Calculated properties

Formula  System  Theory  Mean length of the C-Mo bonds to the surface [Å]  Mean length of the N-Mo bonds to the surface [Å]  Mean Bader charge of a molecule's largest adsorbed fragment [e]  Change in the cell's dipole moment from the uninhibited surface (positive if its positive end points outward) [e Å]
clean (110) surface of molybdenum  full inhibitor layer of imidazole (bound by imidazole → C3H3N2* + ½ H2), lateral cell area 1.54 nm², 5.9 molecules per square nanometre  r2SCAN+rVV10  2.32  2.27  -0.87  2.74